Zn₃InGaO₆ (space group R3m), (0001) biaxial strain, ε = +1.2% by LDA => computed energy band gap 1.24 eV; vs experiment: Zn3InGaO6 (amorphous): optical gap 2.95 eV (298 K, nominal target composition, film Zn content differs, Tauc plot)
Sn2Ge2SeSTe2 (space group Pm), +3% biaxial strain in the (001) plane, other dimensions held by HSEsol => computed direct band gap 1.099 eV
TiMoN₂ (space group P6̄m2), (0001) biaxial strain, ε = -1.5% by TPSS => electronic density of states near the Fermi level (within about 0.2 eV) 0.527 states/eV per atom
LaFePtGe₂ (space group I4̄m2), (001) biaxial strain, ε = +1.5% by MACE-MPA-0 (machine-learned potential) => cell volume per atom 19.0 Å^3/atom
CdTe, uniaxial strain ∥ [111]: -0.5% by GGA-PBE => computed direct band gap 0.572 eV; vs experiment: CdTe (F-43m): band gap 1.4 eV (p-type electrode)
HfZr3O8 (space group C222), +0.75% biaxial strain in the (001) plane by HSE => computed energy band gap 5.62 eV
SrMnO₃ (space group I4/mcm) by RPBE => largest atomic spin magnetic moment 2.466 μ_B; vs experiment: SrMnO3 (cubic perovskite, Pm-3m): ordered moment 2.6 μB (for Mn)
La₅ScO₉ (space group R3) by MACE-MPA-0 (machine-learned potential) => lowest optical phonon frequency at Γ (imaginary shown as negative) 78.39 cm^-1
KAlTi₂O₆ (space group P4/mmm), at the lattice parameters of KScTi₂O₆ by GGA-PBE => computed energy band gap 0.95 eV
Nb₂Mo₃Co₃ (space group Amm2) by PET-OMat-S (machine-learned potential) => cell volume per atom 14.6 Å^3/atom
zircon-type BNbO₄ by r²SCAN => a-axis length 6.238 Å, unit-cell parameter c 5.474 Å, density ρ 5.229 g cm⁻³, mean nearest-neighbor separation 1.564 Å; vs experiment: a = 6.214, c = 5.476 Å (zircon type), density 5.27 g/cm³ (zircon type, X-ray density)
Ta2Nb2Si3Ge (space group Pm) by PET-OMat-S (machine-learned potential) => cell volume per atom 16.4 Å^3/atom
CuNi (space group P4/nmm) by GGA-PBE => net spin moment 0.21 μB per atom
gamma-Y₂Si₂O₇ (space group P2₁/c), (001) biaxial strain, ε = -2.25% by rev-vdW-DF2 => computed energy band gap 4.98 eV
Mg2ZnO3 (space group C2/m), -3% biaxial strain in the (001) plane, other dimensions held by GGA-PBEsol => total (electronic + ionic) dielectric constant 11.4
GeTi₃O₈ (space group R3m), (0001) biaxial strain, ε = +1.2% by r²SCAN => computed energy band gap 3.97 eV